DFT results

Task: estimate the r2SCAN result for BaCaTi2O6 (Amm2) (-1% biaxial strain in the (001) plane).
Answer: volume per atom 12.1 Å3/atom

Q: What does LDA give for an ultrathin sheet of ZrSnS2Se2 (biaxial strain ε_∥ = +2%)?
A: The workfunction is 6.47 eV.

Task: estimate the HSE06@PBE result for orthorhombic zinc silicon nitride (Pna21) (+1.5% [100] uniaxial strain).
Answer: calculated minimum vertical band gap 5.181 eV

Q: What does SCAN give for hexagonal ordered In0.5Al0.5N (P-6m2) (under an applied pressure of 16 GPa)?
A: The conduction-band effective mass is 0.19 m0.

Q: What does PBEsol give for VNbO4 (I-4m2) (+1% biaxial strain in the (001) plane)?
A: The net spin moment is 0.30 Bohr magnetons per atom.

Q: What does WC give for Pb3HfNb2O9 (Cmmm) (-1% biaxial strain in the (100) plane)?
A: The volume per atom is 13.4 Å3/atom.

Task: estimate the PBEsol result for monoclinic Cd5HgSe6 (Cm) (-2.4% [100] uniaxial strain).
Answer: strain energy 2.305 meV per atom and uniaxial tensile stress (negative in compression) -1.004 GPa

Q: What does PBE give for ZnSiP2 (P3m1)?
A: The minimum optical phonon frequency ω_min at the Γ point (imaginary modes negative) is 83.26 cm⁻¹.